{"formula": "SbGaO2Se", "sg": "P4mm, #99", "case": "(001)-plane biaxial strain: +1.5%", "xc": "hybrid DFT (HSE06)", "unit-cell parameter a [Å]": 3.806, "unit-cell edge length c [Å]": 5.754, "volumetric mass density [g cm⁻³]": 6.025, "mean NN distance [Å]": 2.143, "shortest Ga–neighbor distance in the first coordination shell [Å]": 2.031, "largest Ga–ligand distance in the first coordination shell [Å]": 2.031}
{"formula": "TaZr4C4", "sg": "I4/m, #87", "xc": "HISS+SOC", "DOS near EF (about ±0.2 eV) [states/eV per atom]": 0.356}
{"formula": "TiCdInCl6", "sg": "P312, #149", "xc": "vdW-DF-C09", "largest on-site spin moment [μB]": 0.868}
{"formula": "Cu5CoRu2", "sg": "P3m1, #156", "xc": "DFT (PBEsol)", "calculated band gap Eg [eV]": 0.00}
{"formula": "Pb2RuMnGd", "sg": "I-4m2, #119", "xc": "SOGGA11", "DOS near EF (about ±0.2 eV) [states/eV per atom]": 0.957, "spin polarisation in the vicinity of the Fermi level [%]": -38.97, "largest on-site spin moment [μB]": 6.819}
{"formula": "BaMgO2", "sg": "P4/nmm", "xc": "DFT (LDA)", "effective mass of electrons [m_0]": 0.47}
{"formula": "BiAgS", "sg": "P1, #1", "xc": "PET-OMat-S (machine-learned potential)", "lowest optical-branch frequency at the BZ center (negative for an imaginary mode) [cm⁻¹]": 23.40}
{"formula": "C4H8N10O8", "sg": "P-1", "case": "+3% biaxial strain in the (001) plane, other dimensions held", "xc": "rVV10", "remark": "doubtful", "hole eff. mass (directional harmonic avg.) [m_0]": 6.309}
{"formula": "Ti7Sb", "sg": "I4/mmm, #139", "xc": "RPA@r2SCAN", "ΔHf [eV/atom]": -0.18}
{"formula": "ScBN2", "sg": "C2/m, #12", "case": "+1% strain applied along the [100] axis", "xc": "DFT (PBEsol)", "calculated band gap Eg [eV]": 0.00}
{"formula": "ordered In2Se0.5S0.5", "sg": "Amm2, #38", "case": "(001)-plane biaxial strain: +1.5%", "xc": "DFT (r2SCAN)", "unit-cell parameter a [Å]": 6.119, "unit-cell parameter b [Å]": 4.098, "unit-cell edge length c [Å]": 12.60, "volumetric mass density [g cm⁻³]": 5.993, "mean NN distance [Å]": 2.831, "shortest In–neighbor distance in the first coordination shell [Å]": 2.795}
{"formula": "SnCoCl6", "sg": "R-3, #148", "xc": "DFT (r2SCAN)", "ΔHf [eV/atom]": -1.01}
{"formula": "SnAl2ZnN4", "sg": "Pm, #6", "case": "(001)-plane biaxial strain: +1%", "xc": "DFT (r2SCAN)", "E(ε) − E(0) [meV/atom]": 2.500, "half-trace of the in-plane stress tensor (compression negative) [GPa]": 3.539}
{"formula": "Cd2PbRb2Se4", "sg": "C2/m, #12", "xc": "MACE-MPA-0 (machine-learned potential)", "cell volume per atom [Å3/atom]": 32.9}
{"formula": "SnSi6C7", "sg": "Imm2", "xc": "hybrid DFT (HSE06)", "calculated band gap Eg [eV]": 1.67}
{"formula": "Ni2Cu4Al", "sg": "R3m", "case": "-0.8% biaxial strain in the (0001) plane", "xc": "HSE03", "remark": "doubtful", "spin polarisation in the vicinity of the Fermi level [%]": -14.92}
{"formula": "PdAuIn", "sg": "I4mm", "case": "-2.25% uniaxial strain along [001], other dimensions held", "xc": "DFT (PBEsol)", "DOS near EF (about ±0.2 eV) [states/eV per atom]": 0.345, "mean Fermi velocity ⟨vF⟩ [10⁵ m/s]": 10.63, "E(ε) − E(0) [meV/atom]": 5.009, "axial stress under uniaxial loading (tensile positive) [GPa]": -4.517}
{"formula": "Pt5Mo3", "sg": "Pmm2, #25", "case": "+1.2% strain applied along the [100] axis", "xc": "MEAM (force field)", "cell volume per atom [Å3/atom]": 14.9}
{"formula": "CrCdO6I", "sg": "P312", "xc": "DFT (r2SCAN)", "net magnetization [Bohr magnetons per atom]": 0.33}
{"formula": "Cu8Ag", "sg": "R-3, #148", "xc": "MACE-MPA-0 (machine-learned potential)", "ΔE relative to P-31m [meV/atom]": -0.15}
{"formula": "In3AgAu3Sb2", "sg": "I-4m2, #119", "case": "(110)-plane biaxial strain: -1%", "xc": "MGGAC", "DOS near EF (about ±0.2 eV) [states/eV per atom]": 0.267}
{"formula": "AuGeSb", "sg": "F-43m", "xc": "DFT (r2SCAN)", "ΔHf [eV/atom]": 0.15}
{"formula": "tetragonal scheelite bismuth vanadate", "xc": "hybrid DFT (HSE06)", "calculated minimum direct band gap [eV]": 3.348, "optical transition energy (median) [eV]": 6.966}
{"formula": "titanium ditelluride", "sg": "P6_3/mmc, #194", "xc": "DFT (LDA)", "DOS near EF (about ±0.2 eV) [states/eV per atom]": 0.565, "energy relative to the 1T phase [meV/atom]": 131.9}
{"formula": "AgIn2F7", "sg": "R-3m", "xc": "DFT (LDA)", "calculated band gap Eg [eV]": 0.67}
{"formula": "CaSb", "sg": "P63/mmc", "case": "+4.5% biaxial strain in the (0001) plane", "xc": "DFT (r2SCAN)", "remark": "doubtful: the k-mesh, or the interpolation on it, may be too coarse", "E(ε) − E(0) [meV/atom]": 30.48, "half-trace of the in-plane stress tensor (compression negative) [GPa]": 3.013}
{"formula": "RhCr", "sg": "Pm-3m, #221", "xc": "DFT (PBEsol)", "DOS near EF (about ±0.2 eV) [states/eV per atom]": 1.210, "mean Fermi velocity ⟨vF⟩ [10⁵ m/s]": 2.866, "spin polarisation in the vicinity of the Fermi level [%]": 80.87, "modulus of rigidity (Hill average) [GPa]": 57.12, "Young's modulus (Voigt–Reuss–Hill average) [GPa]": 157.5, "largest on-site spin moment [μB]": 2.350}
{"formula": "Al4Ni2PtIr", "sg": "I4mm, #107", "xc": "MACE-MPA-0 (machine-learned potential)", "elastic stiffness c44 [GPa]": 95.65, "νH": 0.379, "longitudinal sound velocity vl (polycrystalline) [km/s]": 5.170, "polycrystalline transverse sound velocity [km/s]": 2.281, "Debye temperature ΘD from the average sound velocity [K]": 323.7}
{"formula": "ZnMnSrP", "sg": "P4/nmm, #129", "xc": "hybrid DFT (HSE06)", "net magnetization [Bohr magnetons per atom]": 1.16}
{"formula": "PtSnS4", "sg": "Imma, #74", "xc": "PBE0", "calculated band gap Eg [eV]": 2.36}
{"formula": "GaIn2Mg3Sr3", "sg": "P-62m, #189", "case": "fixed Ca3Mg3In2Ga cell", "xc": "SOGGA", "calculated band gap Eg [eV]": 0.00}
{"formula": "β-oxygen", "xc": "mBEEF", "net magnetization [Bohr magnetons per atom]": 1.00}